Calculated properties

r2SCAN+rVV10 gives a surface Ga atom (bonded to H and 3 O; 0.1 Å above the adsorbate-free surface's top heavy atom) beside reacted Si2H6 (split into H5Si2 (on O) and H (on Ga)) on β-Ga2O3 (010) surface without adsorbates (at a coverage of 0.73/nm²) (remark: the surface is metastable, as it has a lower form; other products may be lower) a Ga-H bond distance of 1.53 Å, a shortest Ga–O bond length of 1.84 Å and a max. Ga-O bond distance of 1.96 Å.